Q: What does r2SCAN give for a neutral K-on-Cs antisite in Cs2KCdF6 (space group C2/m) (30-atom cell, from the pure elements)?
A: The energy of formation is 0.4 eV.

Task: estimate the PBEsol+D3 result for a neutral vacancy on the Al sublattice (VAl) (site 1 of 2) in rhombohedral GaAl<sub>2</sub>BAs<sub>4</sub> (space group R3m) (32-atom simulation cell, with respect to the elemental phases) (remark: doubtful: it includes the strain energy of another functional's geometry).
Answer: energy of formation 3.3 eV

Task: estimate the r2SCAN result for a neutral vacancy on the Hf sublattice (VHf) in rhombohedral HfTi<sub>4</sub>C<sub>2</sub>N<sub>3</sub> (space group R3m) (40-atom simulation cell, with respect to the elemental phases).
Answer: energy of formation 4.6 eV

Task: estimate the HSE06 result for a neutral Ge vacancy (site 7 of 9) in Sn5Ge9Si2 (space group Cm) (48-atom cell, from the pure elements) (remark: doubtful: it includes the strain energy of another functional's geometry).
Answer: energy of formation 3.0 eV

Q: What does HSE06 give for a neutral vacancy on the B sublattice (VB) in tetragonal ScIrCoB<sub>2</sub> (space group I-4m2) (25-atom simulation cell, with respect to the elemental phases) (remark: doubtful: it includes the strain energy of another functional's geometry)?
A: The energy of formation is 2.7 eV.

Task: estimate the PBEsol result for neutral interstitial O (O<sub>i</sub>) in orthorhombic ordered WS<sub>1.5</sub>Se<sub>0.5</sub> (space group Imm2) (24-atom simulation cell, with respect to the elemental phases) (remark: doubtful: it includes the strain energy of another functional's geometry).
Answer: energy of formation 0.0 eV

Q: What does PBEsol give for a neutral B-on-P antisite (site 6 of 6) in InAl3B2P6 (space group P1) (24-atom cell, from the pure elements)?
A: The energy of formation is 2.0 eV.

Task: estimate the PBEsol result for a neutral vacancy on the Mn sublattice (VMn) in orthorhombic AgMnSnSe<sub>4</sub> (space group Imma) (28-atom simulation cell, with respect to the elemental phases).
Answer: energy of formation 2.4 eV

Task: estimate the PBEsol result for a neutral vacancy on the Sc sublattice (VSc) in tetragonal Sc<sub>4</sub>BiSb<sub>2</sub> (space group I-42d) (28-atom simulation cell, with respect to the elemental phases).
Answer: energy of formation 1.4 eV

Task: estimate the r2SCAN result for a neutral Cr-on-Cu antisite in CrPt6Cu (space group Fm-3m) (32-atom cell, from the pure elements).
Answer: energy of formation -0.9 eV

Q: What does PBEsol give for a neutral vacancy on the Zn sublattice (VZn) in tetragonal PtCu<sub>6</sub>Zn (space group P4/mmm) (32-atom simulation cell, with respect to the elemental phases)?
A: The energy of formation is 1.7 eV.

Q: What does rev-vdW-DF2 give for a neutral vacancy on the W sublattice (VW) (site 2 of 2) in orthorhombic ordered TaW<sub>0.75</sub>Mo<sub>0.25</sub> (space group Pmmm) (32-atom simulation cell, with respect to the elemental phases) (remark: doubtful: it includes the strain energy of another functional's geometry)?
A: The energy of formation is 3.4 eV.

Task: estimate the TM result for neutral interstitial He (He<sub>i</sub>) in monoclinic NaAuSe<sub>2</sub> (space group P2<sub>1</sub>/c) (32-atom simulation cell, with respect to the elemental phases) (remark: doubtful: it includes the strain energy of another functional's geometry).
Answer: energy of formation 0.6 eV

Q: What does PBEsol give for neutral interstitial Cu (Cu<sub>i</sub>) in trigonal NaSnGaF<sub>6</sub> (space group P312) (27-atom simulation cell, with respect to the elemental phases)?
A: The energy of formation is 3.2 eV.

Q: What does LDA give for a neutral vacancy on the S sublattice (VS) (site 2 of 4) in triclinic AuAsS<sub>4</sub> (space group P-1) (36-atom simulation cell, with respect to the elemental phases) (remark: doubtful: it includes the strain energy of another functional's geometry)?
A: The energy of formation is 1.1 eV.

Task: estimate the LDA result for neutral interstitial Li (Li<sub>i</sub>) in tetragonal InAl<sub>2</sub>BN<sub>4</sub> (space group P-42m) (64-atom simulation cell, with respect to the elemental phases) (remark: doubtful: it includes the strain energy of another functional's geometry).
Answer: energy of formation 0.9 eV

Task: estimate the r2SCAN+D3(BJ) result for a neutral vacancy on the N sublattice (VN) in monoclinic Sc<sub>4</sub>CN (space group P2/m) (24-atom simulation cell, with respect to the elemental phases).
Answer: energy of formation 4.9 eV

Q: What does PBEsol give for a neutral Ru-on-Co antisite in SrRuCoAs2 (space group I-4m2) (25-atom cell, from the pure elements)?
A: The energy of formation is 0.0 eV.

Task: estimate the r2SCAN result for neutral Mn on the Sc site (MnSc) in trigonal Sc<sub>3</sub>Zr<sub>3</sub>MnAs<sub>2</sub> (space group P31m) (27-atom simulation cell, with respect to the elemental phases) (remark: doubtful: it includes the strain energy of another functional's geometry).
Answer: energy of formation 0.4 eV

Task: estimate the PBEsol result for a neutral vacancy on the As sublattice (VAs) (site 1 of 2) in orthorhombic B<sub>4</sub>PAs<sub>2</sub>Sb (space group Pmm2) (32-atom simulation cell, with respect to the elemental phases).
Answer: energy of formation 5.6 eV

Q: What does r2SCAN+D3(BJ)-ATM give for neutral In on the Sc site (InSc) (site 4 of 4) in trigonal YSc<sub>4</sub>InN<sub>6</sub> (space group P3m1) (36-atom simulation cell, with respect to the elemental phases)?
A: The energy of formation is 4.7 eV.

Task: estimate the optPBE-vdW result for neutral La on the Ga site (LaGa) (4-fold site) in tetragonal La<sub>2</sub>Ni<sub>4</sub>InGa<sub>3</sub> (space group P-4m2) (30-atom simulation cell, with respect to the elemental phases) (remark: doubtful: it includes the strain energy of another functional's geometry).
Answer: energy of formation 1.3 eV

Q: What does r2SCAN give for a neutral vacancy on the Ba sublattice (VBa) (8-fold site) in tetragonal ordered Ba<sub>1.5</sub>Ca<sub>0.5</sub>Mg (space group P4/mmm) (24-atom simulation cell, with respect to the elemental phases)?
A: The energy of formation is 1.6 eV.

Q: What does MACE-MPA-0 (machine-learned potential) give for a neutral Tl-on-Tc antisite in Tl2TcCl6 (space group Fm-3m) (36-atom cell, from the pure elements)?
A: The energy of formation is 1.1 eV.

Q: What does r2SCAN+SOC give for neutral interstitial C (C<sub>i</sub>) in trigonal ScHf<sub>3</sub>Zn<sub>8</sub> (space group P3m1) (36-atom simulation cell, with respect to the elemental phases) (remark: doubtful: it includes the strain energy of another functional's geometry)?
A: The energy of formation is 0.9 eV.

Task: estimate the HSE06 result for a neutral vacancy on the Zn sublattice (VZn) (site 1 of 7) in orthorhombic Au<sub>3</sub>Zn<sub>13</sub> (space group Amm2) (supercell of 32 atoms, under zinc-rich conditions) (remark: doubtful: it includes the strain energy of another functional's geometry).
Answer: energy of formation 0.1 eV

Q: What does PBEsol give for a neutral vacancy on the Te sublattice (VTe) (site 1 of 3) in monoclinic ordered CdSe<sub>0.375</sub>Te<sub>0.625</sub> (space group Cm) (32-atom simulation cell, with respect to the elemental phases)?
A: The energy of formation is 2.3 eV.

Task: estimate the PBEsol result for neutral As on the Pd site (AsPd) (14-fold site) in triclinic Pd<sub>3</sub>As (space group P1) (supercell of 32 atoms, under palladium-rich conditions).
Answer: energy of formation 2.9 eV

Task: estimate the r2SCAN+D3(BJ) result for a neutral vacancy on the O sublattice (VO) (site 2 of 2) in orthorhombic Ca<sub>2</sub>ZnO<sub>3</sub> (space group Immm) (30-atom simulation cell, with respect to the elemental phases).
Answer: energy of formation 5.9 eV

Task: estimate the HSE06 result for a neutral C vacancy (next to 3 Ta and 3 Y) in Y2Ta2C3 (space group P-1) (35-atom cell, from the pure elements) (remark: doubtful: it includes the strain energy of another functional's geometry).
Answer: energy of formation 2.4 eV

Task: estimate the r2SCAN+rVV10 result for a neutral native Cu interstitial (Cu<sub>i</sub>) in orthorhombic CuAlSnSe<sub>4</sub> (space group Imma) (28-atom simulation cell, with respect to the elemental phases).
Answer: energy of formation 0.6 eV

Q: What does MACE-MPA-0 (machine-learned potential) give for a neutral vacancy on the Pt sublattice (VPt) in tetragonal Fe<sub>3</sub>PtNi<sub>4</sub> (space group I4/mmm) (32-atom simulation cell, with respect to the elemental phases)?
A: The energy of formation is 2.4 eV.